Computed values

[r2SCAN+rVV10] USb2 [P4/nmm]: largest sphere-integrated spin magnetic moment = 2.26 μB; vs measured: ordered moment = 1.9 μB (ZrSiS type, for U)
[DFT-r2SCAN] NiPt3Zn2 [P4/mmm]: largest sphere-integrated spin magnetic moment = 0.98 μB
[DFT-r2SCAN] CrRh2Se4 [C2/m]: largest sphere-integrated spin magnetic moment = 3.29 μB
[r2SCAN+rVV10] RbGdSe4 [P4/nbm]: largest sphere-integrated spin magnetic moment = 7.02 μB
[DFT-r2SCAN] Ti6CoSn2 [P-62m]: largest sphere-integrated spin magnetic moment = 0.85 μB
[r2SCAN+U+rVV10] potassium pentachlorooxomolybdate(V) (K2MoOCl5) [Pnma]: largest sphere-integrated spin magnetic moment = 0.42 μB, E(best non-AM order) − E(best AM order) = -1.4 meV per magnetic atom
[r2SCAN+U+rVV10] ordered TiBr1.5Cl1.5 [Pm]: largest sphere-integrated spin magnetic moment = 0.75 μB, E(best non-AM order) − E(best AM order) = -0.2 meV per magnetic atom
[r2SCAN+U+rVV10] K2AgMnCl5 [Cmc21]: largest sphere-integrated spin magnetic moment = 4.40 μB, E(best non-AM order) − E(best AM order) = -12 meV per magnetic atom
[DFT-r2SCAN] Ni5PdCu6 [Immm]: largest sphere-integrated spin magnetic moment = 0.49 μB
[r2SCAN+rVV10] Ba3InCmS6 [R-3c]: largest sphere-integrated spin magnetic moment = 6.70 μB
[DFT-r2SCAN] Co5ZnAl4 [P4/mmm]: largest sphere-integrated spin magnetic moment = 0.87 μB
[r2SCAN+U] GdNi2O4 [C2/c]: largest sphere-integrated spin magnetic moment = 6.87 μB, avg. spin splitting (VBM − 1 eV to VBM) = 0.050 eV, average spin splitting in the lowest 1 eV of unoccupied states = 0.035 eV, E(best non-AM order) − E(best AM order) = 3.8 meV per magnetic atom
[DFT-r2SCAN] Mo2Co3Ir3 [Amm2]: largest sphere-integrated spin magnetic moment = 1.53 μB
[DFT-r2SCAN] Mg14VGa [Amm2]: largest sphere-integrated spin magnetic moment = 2.97 μB
[r2SCAN+rVV10] K3Pb2USe6 [C2/m]: largest sphere-integrated spin magnetic moment = 1.35 μB
[DFT-r2SCAN] FeRu [P4/mmm]: largest sphere-integrated spin magnetic moment = 3.18 μB